Calculated properties

* LaKGeSe4 in P2_1, no. 4: r2SCAN+rVV10 density 4.57 g/cm³, energy above competing phases -25 meV/atom, cohesive energy 4.24 eV/atom